Computed values

gas-phase reaction Ga(NHMe)3 → Ga(NHMe)2 + NHMe | CCSD(T)//PBE0-D3(BJ) (remark: not checked against measurements) | bond dissociation enthalpy, ΔH_298: 347.2 kJ/mol
gas-phase reaction NbI → Nb + I | CCSD(T)//PBE0-D3(BJ) (remark: not checked against measurements; spin-orbit coupling is treated only roughly) | bond dissociation enthalpy, ΔH_298: 304.2 kJ/mol
gas-phase reaction AlCl2(OtBu) → AlCl(OtBu) + Cl | ωB97M-V//PBE0-D3(BJ) (remark: not checked against measurements) | bond dissociation enthalpy, ΔH_298: 498.5 kJ/mol | ΔG_r at 298 K and 1 bar: 457 kJ/mol | ΔG_r at 500 K and 1 bar: 429 kJ/mol | ΔG_r at 700 K and 1 bar: 401 kJ/mol
gas-phase reaction AgCl(thf) → AgCl + THF, thf: tetrahydrofuran | ωB97M-V//PBE0-D3(BJ) (remark: not checked against measurements) | bond dissociation enthalpy, ΔH_298: 89.5 kJ/mol | ΔG_r at 298 K and 1 bar: 48 kJ/mol | ΔG_r at 500 K and 1 bar: 17 kJ/mol | ΔG_r at 700 K and 1 bar: -13 kJ/mol